* MgAl2O4 spinel in Fd-3m, Ru on Al's site: DFT-r2SCAN (remark: the spin is unsure) Ru site-projected magnetic moment inside the PAW augmentation sphere, defect charge 0 0.88 μ_B